First-principles data

aqueous [Ga(C<sub>5</sub>HF<sub>6</sub>O<sub>2</sub>)(H<sub>2</sub>O)<sub>4</sub>]²⁺ ion, octahedral, singlet, ligand bound by 2 carbonyl O; ligand, in any protonation state: hexafluoroacetylacetonate by B3LYP-D4/C-PCM with no outer waters => shortest bond length from Ga to the ligand's carbonyl O 1.961 Å, longest bond length from Ga to the ligand's carbonyl O 1.966 Å, shortest Ga–O<sub>w</sub> bond distance 1.991 Å, longest Ga–water bond distance 2.011 Å